interface of GaAs with In0.6875Ga0.3125P, pseudomorphic on In0.375Ga0.625P(110); HSE06+SOC; conduction band step from GaAs to In0.6875Ga0.3125P -0.0245 eV; valence band step from In0.6875Ga0.3125P to GaAs 0.348 eV; calculated bandgap of GaAs 1.37 eV; calculated bandgap of In0.6875Ga0.3125P 1.69 eV
P-3m1 Cs2PtC2(11-20) on R-3c TeO3(01-12); r2SCAN+rVV10 with HSE06 band edges; valence band step from TeO3 to Cs2PtC2 3.32 eV; conduction band step from TeO3 to Cs2PtC2 1.69 eV
BaSnO3(100) (Pm-3m)/CsAu(100) (Pm-3m) heterostructure, fit 2; r2SCAN+rVV10 with HSE06 band edges; valence band step from CsAu to BaSnO3 -1.47 eV; conduction band step from CsAu to BaSnO3 0.0429 eV
YB4(001) (P4/mbm) on top of ScNbO4(010) (P2/c); r2SCAN+rVV10; shortest film–substrate distance 2.24 Å; potential step due to the interface dipole -0.212 eV
P-4m2 HgCdTe2(100) [zincblende (110)] on R-3m CuRhO2(10-14); r2SCAN+rVV10; shortest film–substrate distance 2.15 Å
6H SiC(10-10) with a BaNb7O9(001) (P4/mmm) overlayer; r2SCAN+rVV10 with HSE06 band edges (remark: this method failed a lab check: a barrier's change between two metals on one substrate); Ec − EF at the interface 1.50 eV; EF − Ev at the interface 1.41 eV
Ta/SiGe(100); r²SCAN; specific interface energy γi 0.365 J m⁻²
GaAs(110) (F-43m) with a Co2FeAl(110) (Fm-3m) overlayer; r2SCAN+rVV10 with HSE06 band edges (remark: this method failed a lab check: a barrier's change between two metals on one substrate); Ec − EF at the interface 0.366 eV; EF − Ev at the interface 0.940 eV
Co6InGe (P4/mmm), (113) surface; r²SCAN; surface energy per unit area 1.7 J m⁻²
Pnma Ca2Si(011) on Pnnm InS(100); r2SCAN+rVV10 with HSE06 band edges; valence band step from InS to Ca2Si 1.66 eV; conduction band step from InS to Ca2Si 0.452 eV
SrSe(100) (Fm-3m)/DyNiSb(100) (F-43m) heterostructure; r2SCAN+rVV10 with HSE06 band edges (remark: 4f levels left out); valence band step from DyNiSb to SrSe -2.54 eV; conduction band step from DyNiSb to SrSe -0.0285 eV
SrTl(100) (Pm-3m) on top of BaWO4(001) (I41/a); r2SCAN+rVV10 (remark: this method failed a lab check: work of separation); work of separation 0.792 J m⁻²